Simulation summary

Crystal	System	Theory	Remark	O IAO charge (ground state) [e]
Al2O3 on InGaZnO4 (both amorphous)	O atom (bonded to 1 Si at 1.63 Å, 1 Al at 2.03 Å and 1 Ga at 2.03 Å; bonded to the added Si; 0.9 Å into the amorphous InGaZnO4 from the interface) at Si on Ga's site with added H (charge +2; 2.2 Å into the amorphous InGaZnO4 from the interface) in a stack	HSE	one small model of the interface; includes a wider rearrangement of the stack	-0.86
Al2O3 on SiO2 (both amorphous)	O atom (bonded to 3 Al at 1.78 to 1.85 Å; 2.5 Å from the defect's centre; 0.7 Å into the amorphous Al2O3 from the interface) at interstitial H (charge -1; 0.3 Å into the amorphous SiO2 from the interface) in a stack	HSE	one small model of the interface; includes a wider rearrangement of the stack; atoms move off their sites	-0.91
interface model of orthorhombic HfO2(100) on a-SiO2	O atom (bonded to 2 Si at 1.61 to 1.62 Å with an angle of 117°; 2.5 Å into the amorphous SiO2 from the interface) in a stack	HSE	one small model of the interface	-0.92
Al2O3 on Si3N4 (both amorphous)	O atom (bonded to 1 Si at 1.77 Å and 3 Al at 1.94 to 2.21 Å; 1.6 Å into the amorphous Al2O3 from the interface) in a stack	HSE	one small model of the interface	-0.84
HfO2 on InGa3Zn2O8 (both amorphous)	O atom (bonded to 2 Ga at 1.81 to 1.88 Å and 1 Zn at 1.93 Å; 3.2 Å from the defect's centre; 5.6 Å into the amorphous InGa3Zn2O8 from the interface) at an O vacancy with added N (charge -1; 6.2 Å into the amorphous InGa3Zn2O8 from the interface) in a stack	HSE	one small model of the interface; includes a wider rearrangement of the stack	-0.93
ZrO2 on Al2O3 (both amorphous)	O atom (bonded to 3 Al at 1.76 to 1.83 Å; 2.4 Å from the defect's centre; 3.8 Å into the amorphous Al2O3 from the interface) at an O vacancy (charge +2; 3.1 Å into the amorphous Al2O3 from the interface) in a stack	HSE	one small model of the interface; includes a wider rearrangement of the stack; atoms move off their sites; the defect has rebonded away from its first site	-0.89
SiO2/GaN stack with interfaces on the polar GaN faces	O atom (bonded to 2 Si at 1.61 to 1.63 Å with an angle of 148°; 1.3 Å into the amorphous SiO2 from the interface at the N face (000-1) of GaN) in a stack	HSE	one small model of the interface	-0.90
HfO2 on Si(001) with an interfacial SiO2 layer	O atom (bonded to 1 Si at 1.66 Å and 1 Hf at 1.99 Å with an angle of 130°; 2.7 Å from the defect's centre; 2.6 Å into the amorphous SiO2 from the SiO2/HfO2 interface nearest the channel's lower face) at an O vacancy (charge 0; 2.2 Å into the amorphous SiO2 from the Si/SiO2 interface at the channel's lower face) in a stack	HSE	one small model of the interface	-0.85
(001)Si/Al2O3 structure	O atom (bonded to 1 Si at 1.63 Å and 1 Al at 1.73 Å with an angle of 161°; 3.3 Å from the defect's centre; 1.2 Å into the amorphous Al2O3 from the interface) at a Si dangling bond (backed by three Si) (charge -1; 0.2 Å into the Si from the interface) in a stack	HSE	one small model of the interface	-0.91
SiO2 on polar 4H-SiC surfaces	O atom (bonded to 1 C at 1.24 Å and 1 Si at 1.77 Å with an angle of 123°; bonded to the added C; 0.8 Å into the amorphous SiO2 from the interface at the Si face (0001) of 4H-SiC) at interstitial C (charge +2; 1.4 Å into the amorphous SiO2 from the interface at the Si face (0001) of 4H-SiC) in a stack	HSE	one small model of the interface; a bond of the stack has broken	-0.34
Al2O3 on Si(001) with an interfacial SiO2 layer	O atom (bonded to 3 Al at 1.79 to 1.91 Å; 1.1 Å into the amorphous Al2O3 from the SiO2/Al2O3 interface nearest the channel's lower face) in a stack	HSE	one small model of the interface	-0.90
model 2 of the SiO2/Si(001) interface	O atom (bonded to 2 Si at 1.63 to 1.65 Å with an angle of 143°; 4.8 Å from the defect's centre; 0.6 Å into the amorphous SiO2 from the interface) at a regular Si-Si bond with added S (charge 0; 1.6 Å into the Si from the interface) in a stack	HSE	one small model of the interface; the passivant doesn't stay bonded at the defect; the named bond stays whole, and another breaks	-0.90
Si4O5N2 on Si(001)	O atom (bonded to 2 Si at 1.61 to 1.63 Å with an angle of 126°; 3.3 Å from the defect's centre; 5.4 Å into the amorphous Si4O5N2 from the interface) at a Si dangling bond (backed by two N and one O) with added F (charge 0; 2.4 Å into the amorphous Si4O5N2 from the interface) in a stack	HSE	one small model of the interface	-0.90
interface model of orthorhombic Hf0.5Zr0.5O2(100) on a-SiO2	O atom (bonded to 2 Hf at 2.02 to 2.37 Å and 1 Zr at 2.05 Å; 4.2 Å from the defect's centre; 2.9 Å into the orthorhombic Hf0.5Zr0.5O2 from the interface) at interstitial H (charge -1; 4.1 Å into the orthorhombic Hf0.5Zr0.5O2 from the interface) in a stack	HSE	one small model of the interface; the alloy is an ordered stand-in	-0.77
Al2O3 on InGaZn4O7 (both amorphous)	O atom (bonded to 1 H at 0.98 Å, 1 Al at 1.92 Å and 1 Zn at 2.07 Å; bonded to the added H; 0.1 Å into the amorphous InGaZn4O7 from the interface) at C on O's site with added H (charge +4; spin moment 1 μB; 1.6 Å into the amorphous InGaZn4O7 from the interface) in a stack	HSE	one small model of the interface; includes a wider rearrangement of the stack; a lower structure may be missing	-0.92
HfO2 on Al2O3 (both amorphous)	O atom (bonded to 1 Al at 1.74 Å and 2 Hf at 2.07 to 2.12 Å; 2.3 Å from the defect's centre; 0.5 Å into the amorphous Al2O3 from the interface) at an O vacancy (charge 0; 1.9 Å into the amorphous Al2O3 from the interface) in a stack	HSE	one small model of the interface	-0.81
HfO2 on In2O3 (both amorphous)	O atom (bonded to 1 H at 0.98 Å and 3 In at 2.11 to 2.34 Å; bonded to the added H; 2.3 Å into the amorphous In2O3 from the interface) at an O vacancy with added NH (charge +4; 1.3 Å into the amorphous In2O3 from the interface) in a stack	HSE	one small model of the interface; includes a wider rearrangement of the stack; atoms move off their sites; the passivant doesn't stay bonded at the defect	-0.74
Al2O3 on (0001)-oriented GaN	O atom (bonded to 3 Al at 1.77 to 2.08 Å; 3.0 Å from the defect's centre; 3.4 Å into the amorphous Al2O3 from the interface at the Ga face (0001) of GaN) at an O vacancy (charge +2; 0.8 Å into the amorphous Al2O3 from the interface at the Ga face (0001) of GaN) in a stack	HSE	one small model of the interface; the glass has partly ordered; includes a wider rearrangement of the stack	-0.88
non-crystalline HfO2 on top of a single MoS2 monolayer	O atom (bonded to 1 H at 0.97 Å and 2 Hf at 2.10 to 2.17 Å; bonded to the added H; 1.1 Å into the amorphous HfO2 from the interface) at interstitial H (charge +1; 0.2 Å into the amorphous HfO2 from the interface) in a stack	HSE06 on HSE06+D3(BJ) geometries	one small model of the interface	-0.77
HfO2 on InGaZnO4 (both amorphous)	O atom (bonded to 3 Ga at 1.88 to 2.00 Å; 2.9 Å from the defect's centre; 4.8 Å into the amorphous InGaZnO4 from the interface) at an O vacancy (charge 0; 6.5 Å into the amorphous InGaZnO4 from the interface) in a stack	HSE	one small model of the interface	-0.76
La2O3 on SiO2 (both amorphous)	O atom (bonded to 5 La at 2.35 to 2.96 Å; 4.4 Å into the amorphous La2O3 from the interface) in a stack	HSE	one small model of the interface	-0.74
(001)Ge/HfO2 structure	O atom (bonded to 2 Hf at 1.97 to 2.03 Å with an angle of 111°; 1.2 Å into the amorphous HfO2 from the interface) in a stack	HSE	one small model of the interface	-0.80
HfO2 on In3GaZn2O8 (both amorphous)	O atom (bonded to 1 Zn at 2.03 Å and 3 In at 2.06 to 2.25 Å; 4.9 Å into the amorphous In3GaZn2O8 from the interface) in a stack	HSE	one small model of the interface	-0.95
non-crystalline HfO2 on top of a single WS2 monolayer	O atom (bonded to 4 Hf at 2.06 to 2.30 Å; 5.9 Å into the amorphous HfO2 from the interface) in a stack	HSE06 on HSE06+D3(BJ) geometries	one small model of the interface	-0.76